First-principles data

We ran r2SCAN on Ca4HfAs4 (space group P212121) and found that its heat of formation is -1.3 eV/atom.